{"compound": "near-interfacial V_O defect containing 2 added F atoms, a-HfO₂ on a-SiO₂", "system": "a-HfO₂ side of interface 1, d = 0.3 Å", "method": "hybrid DFT (HSE06)", "remark": "one site in one model; a lower structure may be missing; not checked against measurements", "E_B (bound if positive) relative to 2 separate interstitial F atoms at 4.8 Å in a-SiO₂, for E_F = E_VBM(a-HfO₂) [eV]": 5.55}